{"compound": "Co3Pd5", "space_group": "#123", "method": "DFT (LDA)", "wavenumber of the lowest-lying optical phonon at the Brillouin zone centre (negative if imaginary) [1/cm]": 69.29}
{"compound": "Ba6CdAu", "space_group": "#139", "method": "DFT (PBEsol)", "wavenumber of the lowest-lying optical phonon at the Brillouin zone centre (negative if imaginary) [1/cm]": 30.22}
{"compound": "Sm2Ir3PdSi4", "space_group": "P-4m2", "method": "SevenNet-0 (machine-learned potential)", "wavenumber of the lowest-lying optical phonon at the Brillouin zone centre (negative if imaginary) [1/cm]": 45.37}
{"compound": "LaHI2", "space_group": "R3m", "method": "r2SCAN+D3(BJ)", "wavenumber of the lowest-lying optical phonon at the Brillouin zone centre (negative if imaginary) [1/cm]": 71.67}
{"compound": "C2H12Ga2N2", "space_group": "#14", "system": "at 8 GPa", "method": "r2SCAN+D3(BJ)", "wavenumber of the lowest-lying optical phonon at the Brillouin zone centre (negative if imaginary) [1/cm]": 49.19}
{"compound": "Hf2TaFe4Ge4", "space_group": "Immm", "method": "MACE-MPA-0 (machine-learned potential)", "wavenumber of the lowest-lying optical phonon at the Brillouin zone centre (negative if imaginary) [1/cm]": 60.72}
{"compound": "Rb4IrS4", "space_group": "C2/m", "method": "DFT (PBEsol)", "remark": "not the ground state", "wavenumber of the lowest-lying optical phonon at the Brillouin zone centre (negative if imaginary) [1/cm]": 45.17}
{"compound": "ordered Cd0.5Zn0.5Se", "space_group": "#156", "system": "-2.4% biaxial strain in the (0001) plane", "method": "Stillinger-Weber (force field)", "wavenumber of the lowest-lying optical phonon at the Brillouin zone centre (negative if imaginary) [1/cm]": 75.62}